Calculated properties

Crystal, Symmetry, Case, Method, Remark, Result
HgAl2Se4, C2, "point defect Sn_{Al} (site 2 of 2), +3% equibiaxial strain parallel to (110), Sn doping level 25%", DFT-PBEsol, -, "lattice constant a 8.161 angstrom; unit-cell parameter b 11.11 angstrom; c 5.847 angstrom; doped-site bond distance d_avg, averaged over the 4 nearest neighbours 2.696 angstrom; ΔV_atom/V_atom 2.409 %"
CoNiCu, P3m1, -, DFT-PBE, -, heat of formation 0.06 eV atom⁻¹
PtNiSi2(1 0 0) surface, Pmn2_1, 5.2 Å thin film, r2SCAN+rVV10, doubtful: it includes the strain energy of another functional's geometry, surface energy 1.96 J/m²
indium monotelluride, I4/mcm, "point defect Zn_{In} (4-fold site), 25% Zn doping", DFT-PBE, -, calculated HOMO-LUMO gap 0.000 eV
Li2CuTeS3I, Cm, -, PBE+D3, doubtful: it includes the strain energy of another functional's geometry, heat of formation -0.65 eV atom⁻¹
chalcopyrite zinc silicon arsenide, -, "point defect V_{As}[0], supercell of 32 atoms", PBEsol+D3(BJ), -, total spin moment ms of the cell 0.916 Bohr magnetons; largest local magnetic moment (spin contribution) 0.199 Bohr magnetons
MoSSe, P3m1, "point defect V_{Mo}[0] (site 1 of 4), 36-site supercell, all Δμ = 0 relative to the elemental phases", DFT (LDA), doubtful: it includes the strain energy of another functional's geometry, E_form 5.90 eV
Sb6STe8, C2/m, -, PET-OMat-S+D3(BJ) (machine-learned potential), without LO-TO splitting, maximum zone-center phonon frequency (no LO-TO splitting) 170 1/cm